First-principles data

Calculations on GaInN₂ (R3m) with DFT (PBE) yield a density of 6.352 g/cm³, a mean distance to the nearest neighbour of 2.016 Å, a lattice constant a of 3.392 Å, a lattice constant c of 16.73 Å and a mean distance from the N site to its 4 nearest neighbours of 2.084 Å. With DFT (r2SCAN), we obtain for Nb3TaN4 (Pm-3m) (remark: doubtful) a density of states within about 0.2 eV of the Fermi level of 0.413 states/eV per atom. With DFT (PBEsol), we obtain for BiInNi₂ (P4mm) (remark: doubtful: the cell is unstable against strain in DFT) an elastic constant C11 of 116.4 GPa, an elastic constant C12 of 98.93 GPa, an elastic constant C13 of 86.28 GPa, an elastic constant C33 of 168.7 GPa and an elastic constant C44 of -41.24 GPa. Calculations on high-temperature clinopyroxene CrLiSi₂O₆ (ferromagnetic order) with hybrid DFT (HSE06) yield a calculated band gap of 4.96 eV. With DFT (PBEsol), we obtain for rutile tungsten dioxide a lattice constant a of 4.966 Å, a lattice constant c of 2.677 Å, a density of 10.86 g/cm³ and a mean distance to the nearest neighbour of 1.969 Å. In the lab, WO2 (P21/c) shows a density of 11 g/cm³. Calculations on In₂Ca₃ (P4/mbm) (at the lattice parameters of Ca₃Hg₂) with DFT (PBE) (remark: without LO-TO splitting) yield a top optical phonon of 184 cm⁻¹. Calculations on CoSbO₄ (I-4m2) ((100)-plane biaxial strain: +0.8%) with DFT (PBE) yield a lattice constant c of 9.415 Å, a density of 5.594 g/cm³, a mean distance to the nearest neighbour of 1.947 Å, a shortest distance from Co to its first shell of neighbours of 1.900 Å, a longest distance from Co to its first shell of neighbours of 2.006 Å and a strain normal to the (100) plane of -0.352 %. With DFT (PBEsol), we obtain for rhombohedral BTO (R3m) ((0001)-plane biaxial strain: +3%) a strain normal to the (0001) plane of -0.765 %. Calculations on Ti2V2Si3Pd (Pm) (-1% uniaxial strain along [001]) with DFT (r2SCAN) yield a longest distance from Pd to its first shell of neighbours of 2.949 Å and a mean transverse strain of 0.337 %. Calculations on vacancy-ordered double perovskite cesium hexachlorotungstate(IV) with PET-OMat-S (machine-learned potential) yield a shear modulus (Hill average) of 5.04 GPa, a Young's modulus (Hill average) of 12.85 GPa, an elastic constant C11 of 13.90 GPa, an elastic constant C12 of 7.28 GPa, an elastic constant C44 of 6.68 GPa and a Poisson's ratio (Hill average) of 0.274. Calculations on Ge3Si5 (P3m1) (-1% biaxial strain in the (0001) plane) with GFN1-xTB (tight binding) yield an energy relative to the unstrained cell of 2.543 meV/atom and a mean in-plane stress, positive in tension of -1.815 GPa. Calculations on CoNi2TeO6 (R3) with DFT (PBE) yield an energy of formation of -0.80 eV per atom.